formula & symmetry & theory & remark & result \\
\hline
RbFeCrF6 & I-4m2 & r2SCAN+U & - & largest local moment 3.46 μB; net magnetization 0.63 T; energy of the lowest non-ferromagnetic order relative to the ferromagnetic state 4 meV per magnetic atom \\
BO4W & I4_1/a & DFT (r2SCAN) & - & largest local moment 0.49 μB; net magnetization 0.00 T; energy of the lowest non-ferromagnetic order relative to the ferromagnetic state -16 meV per magnetic atom \\
CrH4Na & R3 & DFT (r2SCAN) & - & largest local moment 2.06 μB; net magnetization 0.00 T; energy of the lowest non-ferromagnetic order relative to the ferromagnetic state -224 meV per magnetic atom \\
IPuS & Pmmn & r2SCAN+rVV10 & the magnetic order is undecided & largest local moment 4.74 μB; net magnetization 0.54 T; energy of the lowest non-ferromagnetic order relative to the ferromagnetic state 0.0 meV per magnetic atom \\
Cl6FeNb & P1 & r2SCAN+U & the magnetic order is undecided & largest local moment 3.56 μB; net magnetization 0.17 T; energy of the lowest non-ferromagnetic order relative to the ferromagnetic state -9 meV per magnetic atom \\
NbP2S6V & C2 & DFT (r2SCAN) & - & largest local moment 2.12 μB; net magnetization 0.00 T \\
BaLa2Ni2O6 & I4/mmm & r2SCAN+U & - & largest local moment 1.56 μB; net magnetization 0.00 T; energy of the lowest non-ferromagnetic order relative to the ferromagnetic state -74 meV per magnetic atom \\
IrLaLiMgO6 & R3 & DFT (r2SCAN) & the magnetic order is undecided & largest local moment 1.09 μB; net magnetization 0.00 T \\